Calculated properties

At the r²SCAN+U+rVV10 level, Li7MgMn6Se7Br7 (P3) shows a spin-spiral energy gain over the lowest collinear state of 2.1 meV per magnetic atom, a spin-spiral twist rate q of 341 ° per nm, a pitch length of the magnetic spiral of 11 angstrom and an angle away from parallel or antiparallel alignment for the spiral's nearest rotating spins of 89 °. At the r²SCAN+U level, AgCuF3 (P-1) shows a spin-spiral energy gain over the lowest collinear state of 0.0 meV per magnetic atom, a fraction of the spin-twist energy cost canceled by competing exchange interactions of 5 %, an angle away from parallel or antiparallel alignment for the spiral's nearest rotating spins of 0.00 ° and a spin-spiral twist rate q of 0 ° per nm. According to r2SCAN meta-GGA, TiFeRu2 (Fm-3m) has a spin-spiral energy gain over the lowest collinear state of 0.0 meV per magnetic atom, a spin-spiral twist rate q of 0 ° per nm, an angle away from parallel or antiparallel alignment for the spiral's nearest rotating spins of 0.00 ° and a fraction of the spin-twist energy cost canceled by competing exchange interactions of 45 %. According to r2SCAN meta-GGA, HfMnSi (Pnma) has a spin-spiral energy gain over the lowest collinear state of 0.0 meV per magnetic atom, a spin-spiral twist rate q of 0 ° per nm, an angle away from parallel or antiparallel alignment for the spiral's nearest rotating spins of 0.00 ° and a fraction of the spin-twist energy cost canceled by competing exchange interactions of 45 %. At the r2SCAN meta-GGA level, Fe2TiS4 (P-3m1) shows a spin-spiral energy gain over the lowest collinear state of 0.0 meV per magnetic atom, a spin-spiral twist rate q of 0 ° per nm and an angle away from parallel or antiparallel alignment for the spiral's nearest rotating spins of 0.00 °. At the r²SCAN+rVV10 level, FeNb3Se8 (P-3m1) shows a spin-spiral energy gain over the lowest collinear state of 0.0 meV per magnetic atom, a spin-spiral twist rate q of 0 ° per nm and an angle away from parallel or antiparallel alignment for the spiral's nearest rotating spins of 0.00 °. According to r²SCAN+U, Mg7VO8 (R-3m) has a spin-spiral energy gain over the lowest collinear state of 10.4 meV per magnetic atom, a spin-spiral twist rate q of 403 ° per nm, a pitch length of the magnetic spiral of 9 angstrom and an angle away from parallel or antiparallel alignment for the spiral's nearest rotating spins of 60 °. At the r²SCAN+U level, α-MnTe2O5 shows a spin-spiral energy gain over the lowest collinear state of 0.0 meV per magnetic atom, a fraction of the spin-twist energy cost canceled by competing exchange interactions of 20 %, an angle away from parallel or antiparallel alignment for the spiral's nearest rotating spins of 0.00 ° and a spin-spiral twist rate q of 0 ° per nm. At the r2SCAN meta-GGA level, rock-salt MnO (Fm-3m) shows a spin-spiral energy gain over the lowest collinear state of 0.0 meV per magnetic atom, a spin-spiral twist rate q of 0 ° per nm, an angle away from parallel or antiparallel alignment for the spiral's nearest rotating spins of 0.00 ° and a fraction of the spin-twist energy cost canceled by competing exchange interactions of 25 %. At the r²SCAN+U level, Lu2CuFeO5 (Pmn21) shows a spin-spiral energy gain over the lowest collinear state of 6.3 meV per magnetic atom, a pitch length of the magnetic spiral of 12 angstrom, an angle away from parallel or antiparallel alignment for the spiral's nearest rotating spins of 81 ° and a spin-spiral twist rate q of 288 ° per nm. At the r2SCAN meta-GGA level, LiMn2Al (Fm-3m) shows a spin-spiral energy gain over the lowest collinear state of 0.0 meV per magnetic atom, a spin-spiral twist rate q of 0 ° per nm, an angle away from parallel or antiparallel alignment for the spiral's nearest rotating spins of 0.00 ° and a fraction of the spin-twist energy cost canceled by competing exchange interactions of 95 %. According to r²SCAN+U, MnFeBO4 (Pnma) has a spin-spiral energy gain over the lowest collinear state of 0.0 meV per magnetic atom, a spin-spiral twist rate q of 0 ° per nm, an angle away from parallel or antiparallel alignment for the spiral's nearest rotating spins of 0.00 ° and a fraction of the spin-twist energy cost canceled by competing exchange interactions of 60 %. According to r²SCAN+U, RbFe3Mo2O11 (P321) has a spin-spiral energy gain over the lowest collinear state of 0.0 meV per magnetic atom, a spin-spiral twist rate q of 0 ° per nm and an angle away from parallel or antiparallel alignment for the spiral's nearest rotating spins of 0.00 °. At the r2SCAN meta-GGA level, MnGeO4 (P2/c) shows a spin-spiral energy gain over the lowest collinear state of 0.0 meV per magnetic atom, a fraction of the spin-twist energy cost canceled by competing exchange interactions of 15 %, an angle away from parallel or antiparallel alignment for the spiral's nearest rotating spins of 0.00 ° and a spin-spiral twist rate q of 0 ° per nm. At the r²SCAN+U+rVV10 level, LiMnSBr (Pmn21) shows a spin-spiral energy gain over the lowest collinear state of 4.8 meV per magnetic atom, a spin-spiral twist rate q of 329 ° per nm, a pitch length of the magnetic spiral of 11 angstrom and an angle away from parallel or antiparallel alignment for the spiral's nearest rotating spins of 66 °. At the r2SCAN meta-GGA level, MnCo3Ni4Ge4 (P-3m1) shows a spin-spiral energy gain over the lowest collinear state of 0.0 meV per magnetic atom, a spin-spiral twist rate q of 0 ° per nm and an angle away from parallel or antiparallel alignment for the spiral's nearest rotating spins of 0.00 °.